Relaxed structures from a DFT study of a regular Si-O bond near the interface of nitrided SiO2 on Si0.75Ge0.25(110) strained to Si

They can include metastable forms and reference structures, such as a clean host or a free molecule. Learned potentials proposed many of the starting structures, and made any amorphous part.

A reaction's end (Ge24H6N8O68Si131), relaxed in r2SCAN:
237
Lattice="10.8886 0 0 0 11.5491 0 -0.7137 -0.4219 31.6983" pbc="T T T"
Si 1.354 7.774 0.502
Si 2.521 5.638 0.689
Si 7.776 1.771 0.871
Si 7.949 5.505 0.921
Si 6.681 7.486 0.886
Si 2.818 9.545 0.86
Si 6.558 11.341 0.916
Si 7.962 9.444 0.997
Si 1.235 11.344 0.973
Si 2.338 1.878 1.079
Si 6.513 3.685 1.148
Si 1.073 3.849 1.12
Ge 10.794 7.603 2.595
Si 9.32 1.774 2.716
Si 3.777 5.717 2.742
Si 9.317 5.692 2.805
Ge 5.302 7.532 2.845
Si 3.784 1.73 2.928
Si 3.955 9.496 2.875
Si 9.339 9.503 2.878
Si 5.23 11.42 2.862
Si 10.713 11.405 2.874
Ge 5.089 3.731 2.99
Si 10.591 3.752 2.957
Si 7.944 1.798 4.671
Si 2.49 5.668 4.716
Si 7.974 5.674 4.748
Si 1.129 7.562 4.705
Si 1.142 3.747 4.801
Si 6.617 3.742 4.817
Si 6.595 7.546 4.836
Ge 2.514 9.488 4.78
Ge 7.964 9.492 4.828
Si 1.086 11.396 4.839
Si 6.585 11.448 4.776
Ge 2.46 1.77 4.875
Ge 9.276 1.777 6.675
Si 5.271 3.75 6.738
Si 3.876 5.647 6.652
Si 9.319 5.684 6.662
Si 5.222 7.573 6.738
Si 10.677 7.589 6.67
Si 3.889 9.5 6.744
Si 5.273 11.398 6.744
Ge 3.901 1.798 6.818
Ge 10.693 3.747 6.757
Si 9.307 9.482 6.793
Si 10.648 11.384 6.75
Ge 2.509 5.651 8.63
Ge 7.941 5.659 8.592
Si 1.131 7.601 8.624
Si 7.934 1.786 8.665
Si 1.147 3.696 8.72
Si 6.587 3.703 8.662
Si 6.558 7.597 8.68
Si 2.527 9.48 8.664
Si 7.953 9.488 8.716
Ge 1.133 11.416 8.699
Si 6.608 11.406 8.685
Si 2.508 1.806 8.753
Ge 9.357 5.653 10.546
Si 9.284 1.779 10.606
Si -0.203 3.67 10.631
Ge 5.212 3.717 10.612
Si 3.872 5.68 10.585
Si -0.186 7.622 10.596
Si 5.219 7.586 10.614
Si 3.837 9.467 10.616
Si 10.647 -0.133 10.658
Si 3.83 1.783 10.68
Si 9.3 9.498 10.651
Ge 5.224 11.404 10.654
Si 7.917 1.778 12.532
Ge 2.475 5.658 12.514
Ge 7.902 5.651 12.472
Si 1.151 -0.142 12.56
Si 2.519 1.758 12.629
Si 1.153 3.663 12.553
Si 6.566 3.678 12.56
Si 1.123 7.627 12.56
Si 6.524 7.589 12.562
Si 2.519 9.506 12.561
Ge 7.941 9.498 12.641
Si 6.549 -0.111 12.662
Si 9.372 5.648 14.298
Si -0.225 3.725 14.434
Ge -0.192 -0.165 14.535
Ge 9.275 1.793 14.489
Si 5.201 3.652 14.467
Ge 3.896 5.643 14.49
Si -0.225 7.581 14.495
Si 5.234 7.631 14.523
Si 3.844 9.523 14.518
Si 3.816 1.762 14.62
Si 9.302 9.474 14.623
Si 5.232 -0.138 14.65
Ge 8.015 5.619 16.174
Si 6.56 3.72 16.34
Si 1.01 3.754 16.415
Si 2.466 5.582 16.385
Si 6.7 7.601 16.366
Si 2.359 1.835 16.525
Ge 7.905 1.778 16.509
Ge 1.159 7.551 16.468
Si 2.502 9.538 16.455
Si 6.574 -0.217 16.649
Si 1.078 -0.142 16.556
Si 8.062 9.491 16.641
Si 3.931 5.65 18.167
Si 5.265 7.55 18.184
Si 5.23 3.726 18.26
Si 9.104 5.718 18.259
Si 3.749 1.792 18.415
Si 9.293 1.86 18.448
Si -0.33 3.855 18.353
Si 3.808 9.36 18.401
Si -0.261 -0.064 18.538
Si 5.065 -0.112 18.522
Si -0.16 7.43 18.461
Si 9.466 9.387 18.642
H 7.705 5.883 18.74
O 6.321 3.952 19.517
H 8.403 1.866 19.646
O 0.788 4.075 19.577
O 3.192 5.882 19.628
O 2.77 8.879 19.616
O 5.936 7.524 19.695
O 0.739 0.241 19.817
O 5.624 0.393 20.052
N 3.181 1.452 20.097
N 0.622 7.104 20.059
O 8.673 9.04 20.061
O 9.171 5.814 20.342
Si 1.884 8.091 20.731
Si 1.688 1.061 20.827
H 8.673 5.105 20.773
Si 4.634 1.276 21.035
Si 5.994 4.032 21.106
Si 1.079 3.928 21.172
Si 3.471 5.701 21.215
Si -0.446 6.396 21.224
Si 5.941 7.159 21.261
O 5.001 2.816 21.389
O 0.918 2.349 21.484
N 5.213 5.558 21.506
O 2.581 4.402 21.605
Si 8.572 8.476 21.58
O 1.159 9.271 21.584
O 7.457 7.311 21.746
O 7.39 3.624 21.883
N 2.844 7.172 21.901
N -0.055 4.921 22.026
O 2.063 0.133 22.085
O 9.886 7.649 22.103
O 5.173 8.301 22.123
O 4.702 0.617 22.508
O 8.23 0.925 22.529
O 8.25 9.77 22.462
Si 1.753 10.249 22.72
Si 7.814 2.452 22.982
Si 3.826 8.128 23.003
O 3.102 9.546 23.281
Si 8.049 11.065 23.378
Si 10.085 4.456 23.512
O 9.197 3.08 23.579
Si 5.514 0.795 23.899
O 6.467 2.163 23.899
O 0.694 10.479 23.884
O 9.05 5.617 23.96
O 6.559 11.106 24.018
O 0.509 4.338 24.449
O 4.249 7.548 24.461
O 9.096 10.921 24.59
O 6.787 6.843 24.726
O 4.411 0.725 25.094
Si -0.293 10.672 25.119
Si 8.197 6.195 25.219
Si 5.368 6.988 25.498
O 0.81 6.836 25.569
Si 0.966 5.208 25.724
O 4.879 5.533 25.948
O 9.075 7.383 25.869
O 0.089 0.449 25.969
O -0.14 9.347 26.046
O 2.442 4.694 26.13
H 7.913 5.122 26.179
Si -0.324 7.764 26.34
Si 4.146 -0.043 26.5
O 4.957 10.129 26.478
O -0.201 4.864 26.791
Si 3.889 4.71 26.889
O 5.589 7.769 26.912
O 2.618 11.104 26.915
O 4.684 3.306 27.075
Si -0.407 0.842 27.459
O 8.995 0.198 27.604
Si 5.637 9.219 27.618
O 4.761 0.82 27.71
O -0.412 2.427 27.697
O 7.157 9.734 27.818
O -0.219 7.486 27.929
Si -0.144 3.961 28.11
Si 4.864 2.295 28.33
O 3.647 5.335 28.368
Si 1.915 10.767 28.354
O 0.631 0.176 28.518
O 1.524 9.219 28.612
Si 8.227 10.686 28.554
O 1.322 4.163 28.734
O 9.653 4.559 29.135
O 4.829 9.256 29.052
O 6.215 2.281 29.215
Si 0.734 7.9 29.161
O 9.358 9.732 29.203
O 3.642 2.688 29.293
Si 2.365 5.233 29.367
O 1.801 6.732 29.451
O 2.987 11.087 29.541
O 7.466 -0.011 29.695
O 8.623 2.385 29.967
Si 7.285 1.522 30.197
Si 4.02 10.035 30.245
Si 9.14 3.826 30.476
H 2.69 0.98 30.727
N -0.087 8.035 30.683
Si 9.682 9.344 30.736
Si 3.433 3.092 30.846
N 2.675 4.654 30.948
O 8.068 4.782 31.211
O 3.139 9.086 31.234
O 4.996 10.911 31.183
N 2.6 1.736 31.4
O -0.518 3.476 31.433
H 5.072 7.098 31.392
O 8.291 8.927 31.423
O -0.569 10.665 31.442
O 4.889 3.312 31.489

A reaction's end (Ge24H6N8O68Si131), relaxed in HSE06:
237
Lattice="10.8886 0 0 0 11.5491 0 -0.7137 -0.4219 31.6983" pbc="T T T"
Si 1.352 7.778 0.526
Si 2.518 5.645 0.688
Si 7.753 1.771 0.873
Si 7.962 5.512 0.932
Si 6.697 7.492 0.913
Si 2.816 9.544 0.891
Si 6.548 11.336 0.937
Si 7.967 9.452 1.037
Si 1.246 11.351 1.003
Si 2.344 1.891 1.08
Si 1.068 3.858 1.107
Si 6.513 3.699 1.157
Ge 10.798 7.606 2.618
Si 9.312 1.781 2.714
Si 3.776 5.725 2.745
Si 9.318 5.696 2.833
Si 3.788 1.745 2.936
Ge 5.31 7.534 2.868
Si 3.962 9.498 2.901
Si 9.351 9.513 2.907
Si 5.225 11.429 2.881
Si 10.716 11.42 2.894
Ge 5.098 3.747 3.01
Si 10.592 3.756 2.955
Si 7.948 1.807 4.673
Si 2.497 5.676 4.723
Si 1.132 7.567 4.727
Si 1.145 3.758 4.803
Si 6.628 3.753 4.837
Si 7.987 5.682 4.787
Ge 2.518 9.495 4.803
Ge 7.969 9.503 4.849
Si 6.588 11.46 4.789
Ge 2.468 1.784 4.888
Si 6.605 7.551 4.859
Si 1.092 11.408 4.855
Ge 9.284 1.786 6.675
Si 3.888 5.657 6.655
Si 9.326 5.696 6.713
Si 10.683 7.599 6.691
Ge 3.914 1.814 6.833
Si 5.287 3.765 6.757
Ge 10.701 3.759 6.767
Si 5.235 7.58 6.758
Si 3.902 9.507 6.762
Si 9.317 9.494 6.811
Si 5.282 11.408 6.758
Si 10.659 11.394 6.767
Ge 2.525 5.664 8.634
Si 1.141 7.61 8.637
Si 7.944 1.797 8.662
Si 1.16 3.712 8.73
Si 6.6 3.716 8.684
Ge 7.958 5.673 8.669
Si 6.57 7.61 8.702
Si 2.543 9.484 8.682
Si 7.964 9.502 8.73
Ge 1.155 11.427 8.712
Si 6.614 11.419 8.696
Si 2.524 1.825 8.77
Si 9.309 1.793 10.584
Si -0.185 3.684 10.643
Ge 5.232 3.738 10.637
Si 3.886 5.697 10.591
Si -0.168 7.635 10.611
Si 5.24 7.595 10.635
Si 3.847 9.468 10.637
Si -0.22 -0.12 10.667
Ge 5.224 -0.132 10.665
Si 3.838 1.807 10.701
Ge 9.372 5.666 10.653
Si 9.323 9.512 10.653
Si 7.942 1.793 12.491
Ge 2.488 5.677 12.519
Si 1.177 -0.129 12.567
Si 6.584 -0.096 12.646
Si 1.152 3.692 12.572
Si 6.599 3.693 12.582
Ge 7.942 5.665 12.632
Si 1.12 7.634 12.579
Si 6.552 7.599 12.581
Si 2.529 9.51 12.579
Ge 7.967 9.51 12.636
Si 2.527 1.784 12.651
Ge 9.299 1.8 14.429
Ge -0.164 -0.154 14.539
Si -0.228 3.748 14.46
Si 5.233 3.671 14.478
Ge 3.925 5.655 14.484
Si -0.215 7.596 14.53
Si 5.259 7.644 14.525
Si 3.896 9.552 14.505
Si 5.284 -0.123 14.628
Si 3.868 1.765 14.61
Si 9.343 5.669 14.566
Si 9.32 9.491 14.618
Ge 7.923 1.774 16.413
Si 1.096 3.72 16.365
Si 6.541 3.691 16.391
Si 2.495 5.588 16.37
Ge 1.276 7.617 16.405
Si 6.67 7.669 16.411
Si 2.586 9.596 16.442
Si 2.432 1.82 16.503
Ge 7.914 5.645 16.501
Si 6.583 -0.204 16.644
Si 1.119 -0.128 16.555
Si 8.081 9.521 16.625
Si 3.933 5.643 18.17
Si 5.219 7.575 18.2
Si 9.296 1.84 18.325
Si 5.229 3.718 18.306
Si -0.193 3.756 18.305
Si 9.439 5.706 18.323
Si 3.757 1.789 18.433
Si -0.012 7.512 18.375
Si 3.801 9.394 18.442
Si -0.244 -0.053 18.52
Si 5.085 -0.097 18.54
Si 9.487 9.398 18.597
H 8.274 1.817 19.396
O 0.901 3.93 19.542
O 6.339 4.012 19.526
O 3.196 5.858 19.626
O 2.734 8.927 19.627
O 5.954 7.475 19.666
O 0.681 0.32 19.831
O 9.073 5.933 19.94
N 0.653 7.106 19.98
O 8.629 9.074 19.97
O 5.635 0.413 20.063
N 3.171 1.41 20.086
Si 1.857 8.092 20.732
Si 1.683 1.071 20.847
H 9.271 2.906 20.886
Si 4.626 1.296 21.029
Si 10.29 6.362 20.965
Si 5.982 4.057 21.117
H 9.668 2.341 21.153
Si 1.059 3.933 21.163
Si 3.449 5.717 21.22
Si 5.918 7.161 21.244
O 4.938 2.858 21.307
N 5.187 5.575 21.514
Si 8.542 8.496 21.489
O 0.994 2.366 21.564
O 2.52 4.466 21.648
O 1.113 9.253 21.591
O 7.423 7.356 21.721
N -0.202 4.918 21.841
N 2.835 7.194 21.884
O 9.832 7.605 21.91
O 7.288 3.598 21.968
O 2.034 0.107 22.078
O 5.144 8.323 22.073
O 8.288 9.8 22.386
O 4.695 0.671 22.51
O 8.235 0.94 22.591
Si 1.716 10.231 22.718
Si 7.787 2.461 23.042
Si 3.815 8.146 22.977
O 3.078 9.55 23.264
Si 10.012 4.536 23.398
Si 8.04 11.046 23.361
O 9.149 3.152 23.612
Si 5.508 0.772 23.907
O 9.006 5.704 23.876
O 0.667 10.452 23.89
O 6.463 2.124 23.976
O 6.534 11.062 23.964
O 0.478 4.473 24.295
O 4.248 7.585 24.436
O 9.06 10.855 24.589
O 6.758 6.862 24.745
O 4.401 0.676 25.093
Si -0.327 10.627 25.119
Si 8.17 6.186 25.18
Si 5.334 7.005 25.494
O 0.794 6.818 25.625
Si 0.929 5.185 25.663
O 4.806 5.557 25.917
O 9.052 7.324 25.907
O 0.055 0.406 25.966
O -0.177 9.307 26.048
O 2.396 4.641 26.072
H 7.895 5.052 26.069
Si -0.356 7.732 26.369
Si 4.139 -0.055 26.515
O 4.999 10.152 26.534
O -0.231 4.754 26.708
Si 3.831 4.713 26.851
O 5.544 7.766 26.92
O 2.623 11.052 26.925
O 4.667 3.338 27.071
Si -0.421 0.796 27.459
O 8.984 0.151 27.612
O 4.703 0.859 27.707
O -0.434 2.375 27.717
Si 5.632 9.196 27.656
O 7.157 9.676 27.886
O -0.259 7.474 27.963
Si -0.176 3.923 28.073
Si 4.845 2.326 28.322
O 3.569 5.351 28.32
Si 1.914 10.732 28.361
O 0.631 0.142 28.507
O 1.51 9.192 28.628
Si 8.216 10.665 28.584
O 1.276 4.161 28.715
O 9.621 4.534 29.094
O 4.815 9.227 29.084
O 6.196 2.286 29.206
Si 0.704 7.888 29.185
O 3.639 2.73 29.299
O 9.353 9.738 29.253
Si 2.32 5.221 29.353
O 1.753 6.713 29.483
O 2.977 11.057 29.555
O 7.451 0.002 29.694
O 8.594 2.4 30.005
Si 7.259 1.531 30.197
Si 4.008 10.013 30.268
Si 9.136 3.842 30.467
H 2.696 0.989 30.729
N -0.094 8.038 30.719
Si 9.684 9.35 30.78
Si 3.428 3.11 30.854
N 2.649 4.656 30.939
O 8.09 4.811 31.225
O 4.989 10.881 31.207
O 3.128 9.078 31.266
N 2.612 1.741 31.405
O -0.511 3.505 31.416
H 5.091 7.116 31.419
O 4.873 3.343 31.512
O 8.298 8.941 31.471
O -0.558 10.666 31.481

A reaction's end (Ge24H6N8O68Si131), relaxed in HSE06:
237
Lattice="10.8886 0 0 0 11.5491 0 -0.7137 -0.4219 31.6983" pbc="T T T"
Si 1.358 7.78 0.518
Si 2.519 5.644 0.702
Si 7.763 1.768 0.885
Si 7.949 5.507 0.932
Si 6.69 7.489 0.905
Si 2.82 9.549 0.878
Si 6.558 11.333 0.935
Si 7.97 9.444 1.025
Si 1.241 11.349 0.997
Si 2.339 1.886 1.084
Si 1.07 3.856 1.13
Si 6.51 3.689 1.165
Ge 10.799 7.605 2.607
Si 9.315 1.777 2.724
Si 3.775 5.723 2.752
Si 9.317 5.695 2.815
Si 3.785 1.735 2.932
Ge 5.304 7.535 2.86
Si 3.958 9.498 2.89
Si 9.347 9.507 2.899
Si 5.227 11.424 2.876
Si 10.712 11.412 2.889
Ge 5.088 3.739 3.01
Si 10.588 3.754 2.967
Si 7.942 1.802 4.676
Si 2.49 5.671 4.725
Si 1.13 7.564 4.718
Si 6.621 3.748 4.83
Si 1.143 3.752 4.807
Si 7.977 5.678 4.755
Ge 2.512 9.492 4.791
Ge 7.963 9.496 4.841
Si 1.083 11.401 4.85
Si 6.584 11.454 4.785
Ge 2.46 1.774 4.879
Si 6.597 7.547 4.85
Ge 9.274 1.78 6.679
Si 5.274 3.755 6.746
Si 3.878 5.65 6.656
Si 9.321 5.689 6.666
Si 5.221 7.576 6.746
Si 10.676 7.594 6.678
Ge 3.904 1.803 6.823
Ge 10.693 3.751 6.763
Si 3.892 9.503 6.751
Si 9.307 9.485 6.803
Si 5.275 11.401 6.751
Si 10.646 11.386 6.759
Ge 2.508 5.656 8.632
Ge 7.94 5.664 8.594
Si 1.13 7.607 8.627
Si 7.933 1.79 8.668
Si 1.147 3.699 8.726
Si 6.587 3.706 8.668
Si 6.556 7.603 8.686
Si 2.528 9.482 8.667
Si 7.953 9.492 8.722
Ge 1.134 11.419 8.704
Si 6.609 11.41 8.689
Si 2.508 1.811 8.757
Ge 9.36 5.657 10.546
Si 9.283 1.782 10.604
Si -0.203 3.67 10.634
Ge 5.21 3.721 10.614
Si 3.871 5.686 10.585
Si -0.185 7.63 10.596
Si 5.218 7.59 10.616
Si 3.835 9.468 10.617
Ge 5.221 -0.143 10.655
Si 10.646 -0.13 10.66
Si 3.827 1.786 10.681
Si 9.3 9.503 10.653
Si 7.916 1.781 12.526
Ge 2.471 5.664 12.511
Ge 7.9 5.654 12.469
Si 1.152 -0.14 12.558
Si 2.518 1.76 12.629
Si 1.154 3.664 12.552
Si 6.566 3.679 12.56
Si 1.12 7.635 12.56
Si 6.521 7.593 12.561
Si 2.518 9.509 12.559
Ge 7.939 9.502 12.639
Si 6.547 -0.106 12.662
Si 9.375 5.651 14.29
Si -0.224 3.728 14.431
Ge -0.191 -0.164 14.532
Ge 9.274 1.796 14.481
Si 5.2 3.653 14.463
Ge 3.897 5.646 14.484
Si -0.229 7.585 14.491
Si 5.233 7.637 14.519
Si 3.844 9.527 14.512
Si 5.231 -0.135 14.647
Si 3.815 1.764 14.616
Si 9.299 9.477 14.62
Ge 8.016 5.621 16.165
Si 6.556 3.723 16.335
Si 1.011 3.756 16.411
Si 2.464 5.582 16.376
Si 6.702 7.604 16.357
Si 2.502 9.542 16.446
Si 2.36 1.838 16.516
Ge 7.899 1.778 16.497
Ge 1.159 7.554 16.46
Si 6.568 -0.218 16.643
Si 1.083 -0.139 16.55
Si 8.058 9.494 16.634
Si 3.928 5.648 18.156
Si 9.111 5.719 18.246
Si 5.26 7.548 18.169
Si 5.223 3.723 18.25
Si -0.333 3.856 18.344
Si 3.746 1.789 18.408
Si 9.293 1.861 18.428
Si 3.806 9.359 18.389
Si -0.259 -0.057 18.526
Si 5.058 -0.114 18.515
Si -0.16 7.435 18.455
Si 9.467 9.393 18.626
H 7.711 5.861 18.729
O 6.309 3.949 19.506
H 8.409 1.86 19.629
O 0.768 4.074 19.578
O 3.192 5.884 19.615
O 2.768 8.88 19.601
O 5.931 7.516 19.675
O 0.725 0.262 19.81
O 5.61 0.388 20.044
N 0.622 7.112 20.05
O 8.672 9.055 20.042
N 3.175 1.447 20.084
O 9.179 5.818 20.325
Si 1.889 8.094 20.72
Si 1.682 1.068 20.819
H 8.682 5.114 20.757
Si 4.625 1.275 21.026
Si 5.983 4.028 21.093
Si 1.073 3.938 21.168
Si 3.47 5.707 21.2
Si -0.448 6.406 21.212
Si 5.938 7.157 21.239
O 4.987 2.816 21.369
O 0.927 2.36 21.481
N 5.21 5.558 21.488
O 2.572 4.418 21.594
Si 8.566 8.487 21.557
O 1.167 9.271 21.577
O 7.453 7.323 21.719
O 7.373 3.617 21.872
N 2.85 7.178 21.886
N -0.058 4.935 22.024
O 2.056 0.134 22.072
O 9.877 7.66 22.08
O 5.173 8.299 22.1
O 8.243 9.782 22.436
O 4.704 0.628 22.503
O 8.233 0.935 22.523
Si 1.758 10.25 22.71
Si 7.809 2.458 22.974
Si 3.833 8.133 22.985
O 3.111 9.55 23.258
Si 8.054 11.071 23.36
Si 10.077 4.469 23.508
O 9.186 3.097 23.563
Si 5.519 0.798 23.891
O 6.468 2.164 23.894
O 0.713 10.477 23.884
O 9.046 5.625 23.965
O 6.567 11.114 24.002
O 0.497 4.343 24.448
O 4.262 7.568 24.444
O 9.109 10.915 24.56
O 6.783 6.836 24.749
O 4.423 0.72 25.091
Si -0.289 10.657 25.107
Si 8.192 6.182 25.232
Si 5.359 7.004 25.5
O 0.802 6.816 25.596
Si 0.955 5.189 25.735
O 9.069 7.357 25.898
O 0.085 0.426 25.97
O 4.838 5.564 25.95
O -0.15 9.324 26.02
O 2.428 4.671 26.14
H 7.907 5.094 26.174
Si -0.33 7.751 26.351
Si 4.158 -0.029 26.507
O 5 10.165 26.512
O -0.208 4.832 26.799
Si 3.872 4.727 26.898
O 5.575 7.788 26.909
O 2.639 11.086 26.92
O 4.703 3.349 27.098
Si -0.399 0.82 27.462
O 9.006 0.175 27.614
Si 5.645 9.222 27.64
O 4.735 0.865 27.706
O -0.408 2.402 27.712
O -0.224 7.502 27.943
O 7.168 9.712 27.86
Si -0.151 3.938 28.121
Si 4.865 2.325 28.342
O 3.616 5.355 28.371
Si 1.934 10.754 28.357
O 0.649 0.161 28.511
O 1.535 9.211 28.623
Si 8.233 10.681 28.577
O 1.307 4.158 28.754
O 9.641 4.539 29.136
O 4.83 9.248 29.069
O 6.211 2.284 29.23
Si 0.729 7.905 29.177
O 9.361 9.739 29.239
O 3.648 2.721 29.307
Si 2.347 5.232 29.381
O 1.774 6.724 29.475
O 2.998 11.078 29.548
O 7.468 0.001 29.699
O 8.613 2.39 30.005
Si 7.276 1.525 30.213
Si 4.022 10.026 30.26
Si 9.134 3.833 30.491
H 2.683 0.992 30.726
N -0.082 8.043 30.705
Si 9.687 9.348 30.768
Si 3.429 3.104 30.861
N 2.668 4.662 30.963
O 8.066 4.795 31.221
O 5.003 10.889 31.202
O 3.135 9.091 31.252
N 2.593 1.745 31.4
H 5.088 7.113 31.409
O 4.877 3.316 31.516
O -0.525 3.498 31.451
O 8.302 8.93 31.457
O -0.562 10.665 31.472
